Calculated properties

SnPt3Te8 (P-3m1), +2% biaxial strain in the (0001) plane by SG4 -> calculated band gap E$_{g}$ 0.00 eV
GeS$_{2}$ (germanium disulfide) (P4$_{2}$/nmc), under 3 GPa by PBEsol+D3(BJ) -> calculated band gap E$_{g}$ 1.07 eV; vs measured: GeS2 (phase not stated) at ambient pressure: band gap = 3.4 eV
intermetallic IrCo$_{2}$Cu$_{2}$Al (Imm2) by hybrid DFT (HSE06) -> calculated band gap E$_{g}$ 0.00 eV
Ca$_{2}$MgHgSb$_{4}$ (calcium magnesium mercury antimonide) (I$\bar{4}$m2) by hybrid DFT (HSE06) -> calculated band gap E$_{g}$ 0.00 eV